{"compound": "orthorhombic CsAlH4 (cesium aluminum hydride)", "space_group": "Cmc21", "method": "GGA-PBE", "remark": "doubtful", "effective mass of electrons [m₀]": 0.99}
{"compound": "tetragonal PbBaCs2Cl6", "space_group": "P4/mmm", "method": "PBEsol+D3", "computed bandgap [eV]": 2.54}
{"compound": "trigonal TiVHfO6", "space_group": "P3m1", "system": "P = 10 GPa", "method": "GGA-PBE", "N(E) within ~0.2 eV of E_F [states/eV per atom]": 0.278, "spin polarization around the Fermi energy [%]": 100, "highest spin magnetic moment among all atomic sites [μ_B]": 1.013}
{"compound": "Li4Zn4AsP3", "space_group": "P-43m", "method": "HSE06@PBE", "computed bandgap [eV]": 1.70}
{"compound": "trigonal ordered Sn0.5Si0.5C", "space_group": "P3m1", "system": "ordered, space group P3m1, 12% unlike pairs", "method": "HSE06@PBE", "computed bandgap [eV]": 1.78}
{"compound": "Co3PtNi4Si4", "space_group": "Pm", "system": "+1.2% shear strain between [010] and [100]", "method": "SevenNet-0 (machine-learned potential)", "energy difference ΔE with respect to the unstrained lattice [meV/atom]": 0.335, "τ [GPa]": 0.783}
{"compound": "MgCoZn8O10", "space_group": "P3m1", "method": "r²SCAN", "magnetization M [Bohr magnetons per atom]": 0.15}
{"compound": "CdPbSSe", "space_group": "P3m1", "method": "GGA-PBE", "V/N [Å³/atom]": 32.8}
{"compound": "tetragonal NiCo2Si6", "space_group": "I4/mmm", "method": "GGA-PBE", "N(E) within ~0.2 eV of E_F [states/eV per atom]": 0.255}
{"compound": "WZ indium phosphide", "system": "uniaxial [0001] strain of +3.6%, laterally clamped", "method": "GGA-PBEsol", "⟨d_NN⟩ [Å]": 2.566, "min. P–1NN distance [Å]": 2.566, "distance from P to its farthest first-shell neighbor [Å]": 2.609}
{"compound": "trigonal AlMoTiC", "space_group": "P-3m1", "system": "+2% (0001) biaxial strain", "method": "GGA-PBEsol", "N(E) within ~0.2 eV of E_F [states/eV per atom]": 0.293, "energy difference ΔE with respect to the unstrained lattice [meV/atom]": 10.52, "avg. in-plane stress (+ = tension) [GPa]": 6.370}
{"compound": "rhombohedral ordered In0.5GaAl0.5O3", "space_group": "R3", "method": "GGA-PBE", "V/N [Å³/atom]": 10.5}
{"compound": "cubic ordered Hf0.75Ti0.25C", "space_group": "Pm-3m", "method": "MACE-MPA-0 (machine-learned potential)", "E_f [eV per atom]": -0.95}
{"compound": "FeNiB2", "space_group": "Amm2", "system": "+2.4% biaxial strain in the (001) plane", "method": "MACE-MPA-0 (machine-learned potential)", "V/N [Å³/atom]": 8.1}
{"compound": "trigonal GaIn2P3", "space_group": "P3m1", "system": "at the lattice parameters of In2GaAs3", "method": "GGA-PBEsol", "⟨d_NN⟩ [Å]": 2.536, "average distance from the P site to its 4 nearest neighbors [Å]": 2.580}
{"compound": "hcp tantalum", "space_group": "P63/mmc", "method": "revTPSS", "N(E) within ~0.2 eV of E_F [states/eV per atom]": 1.235, "average v_F [10⁵ m/s]": 5.108}